Simulation summary

Zn2La2AsSbO2 (P4mm, No. 99), +0.8% equibiaxial strain in (001) by AM05 (remark: doubtful: the gap is so narrow that the bands may be crossed or inverted) => calculated smallest direct gap 0.061 eV